First-principles data

r2SCAN+U predicts that LiNiFeO3 (C2/m, no. 12) has a mass per unit volume of 5.27 g cm⁻³ and a decomposition energy (negative if stable) of 26 meV per atom.

DFT-r2SCAN gives Co3TeSe2 (Pmmn, no. 59) a magnetic moment per atom of 0.00 μB/atom.

DFT-r2SCAN predicts that Li3Cr2Os3O12 (R3, no. 146) has a mass per unit volume of 7.54 g cm⁻³, a decomposition energy (negative if stable) of 13 meV per atom and an E_coh per atom of 5.24 eV atom⁻¹.

DFT-HSE06 gives Ac2MgO4 (I4/mmm, no. 139) an E_form of -3.09 eV atom⁻¹.